Cd2Mg3O5 [I4/mmm, #139], +2.4% biaxial strain in (100), no Poisson relaxation
functional: PBE
average electron effective mass: 0.22 mₑ

Ge3N8PbSi2 [Pm, #6], -3.6% [010] uniaxial strain, lateral dimensions fixed
functional: PW91
average electron effective mass: 0.38 mₑ

hexagonal BN, +1.5% [1-100] uniaxial strain, lateral dimensions fixed
functional: GFN1-xTB (tight binding)
average electron effective mass: 0.72 mₑ

GaAlP2 [Pmc21], +2.25% shear strain between [010] and [001]
functional: PBE+SOC
remark: doubtful
average electron effective mass: 0.32 mₑ

MoS3TeW [P3m1, #156], [1-100]–[0001] shear strain: +0.75%
functional: PBE+D3(BJ)
remark: doubtful
average electron effective mass: 0.58 mₑ

Ga2InN3 [P63/mcm, #193]
functional: rev-vdW-DF2
average electron effective mass: 0.13 mₑ

γ-O3W, +1.6% axial strain in the [001] direction
functional: PBE
remark: doubtful: the cells may differ in a second way, such as a distortion that only some of them made, so their differences needn't come from the stated change
average electron effective mass: 0.40 mₑ
lab value: unstrained O3W (P21/c): electron mass = 0.9 m_e (298 K, approximate value)

Br4ClLi5 [I4/mmm, #139]
functional: r2SCAN
average electron effective mass: 0.38 mₑ

SSeW [P3m1, #156], +2.4% isotropic strain within the (0001) plane
functional: rev-vdW-DF2
average electron effective mass: 0.42 mₑ

Ba3SnTi2O9 [Cmmm]
functional: LDA+U
remark: doubtful
average electron effective mass: 1.40 mₑ

InSbSe2Te [R3m]
functional: LDA
remark: doubtful: the gap is so narrow that the bands may be inverted
average electron effective mass: 0.17 mₑ

Al4As2InP3 [R3m, #160]
functional: PBE
average electron effective mass: 0.35 mₑ

Cl6K5Rb [C2/m, #12]
functional: LDA
average electron effective mass: 0.42 mₑ

AlGaN2 [P3m1, #156], +3% isotropic strain within the (0001) plane
functional: GLLB-SC
average electron effective mass: 0.25 mₑ

In5AlAs6 [Cm]
functional: LAK
average electron effective mass: 0.06 mₑ

ScAlO3 [C2/m]
functional: r2SCAN
average electron effective mass: 1.38 mₑ

GeMg2O6Si [Cm, #8]
functional: LDA
average electron effective mass: 0.37 mₑ

Sc2InAlN4 [Pmmm], at 10 GPa
functional: LDA
average electron effective mass: 0.24 mₑ

BiHS [P4/nmm, #129]
functional: revPBE
average electron effective mass: 0.18 mₑ

SnGeTi2O8 [Pmmm], +0.8% uniaxial strain along [001]
functional: PBEsol
average electron effective mass: 0.52 mₑ

Cl4PbSn [R-3m, #166]
functional: PBE
average electron effective mass: 0.51 mₑ

pyrochlore Ge2In2O7
functional: MS2
average electron effective mass: 0.17 mₑ

Ba2O6PbZr [P4/mmm, #123]
functional: r2SCAN
average electron effective mass: 0.30 mₑ

HfO8Zr3 [Pmmm, #47]
functional: WC
average electron effective mass: 0.83 mₑ

HfO8Ti2Zr [Cmm2, #35], +1% axial strain in the [100] direction
functional: PBEsol
remark: doubtful: the result may have an error that comes from the set-up or the analysis
average electron effective mass: 1.86 mₑ

Cs2RbBiF6 [Fm-3m]
functional: AM05
average electron effective mass: 1.20 mₑ

BrCsI5RbSn [Imm2, #44]
functional: r2SCAN
average electron effective mass: 0.26 mₑ

O6PbSrTiZr [Pmm2, #25], +3% axial strain in the [001] direction
functional: SCAN
remark: doubtful
average electron effective mass: 0.94 mₑ

CdGa2O4 [Fd-3m, #227], in the CdIn2O4 lattice
functional: PBE
average electron effective mass: 0.09 mₑ

LaTaN2O [Fmmm], +2% uniaxial strain along [010]
functional: r2SCAN
remark: doubtful
average electron effective mass: 0.38 mₑ

Cd2F8KSc [Cm, #8]
functional: WC
average electron effective mass: 0.72 mₑ

Ga5N6Sc [Cm, #8]
functional: PBEsol
average electron effective mass: 0.21 mₑ